First-principles data

The band of the symmetric Si-H stretch of SiH3 bonded to Si (one mode per cell) at the reacting site after the step Si2H6(g) → SiH3* + SiH3* (at neighbouring atoms of two dimers in one row (bare Si and bare Ge)) on otherwise hydrogen-saturated 2×1 silicon (001) surface (cell area 2.4 nm²) was studied in r2SCAN+rVV10 (remark: not checked against measurements; the product may have lower forms), where its IR intensity per cell with the field normal to the surface equals 11 km/mol.
The band of the symmetric C-H stretch of CH2 bonded to C and N (mixed with the symmetric C-H stretch of CH3 bonded to C; 2 modes per cell) at the reacting site after the step O-SiMe3* + SiH2(NEt2)2 → O-SiH2(NEt2)* + SiMe3(NEt2) (earlier: SiMe3(NMe2) binds at O-H and loses NMe2 as HNMe2) on α-cristobalite SiO2(101) with 4.9 single silanols per nm² (1.6 nm² cell) was studied in rev-vdW-DF2 (remark: not checked against measurements; the product may have lower forms), where its IR intensity per cell with the field normal to the surface equals 12 km/mol.